DFT results

Crystal, Symmetry, Theory, Heat of formation [eV/atom]
Cd2Si2BiAs3, No. 5, HSE06, -0.08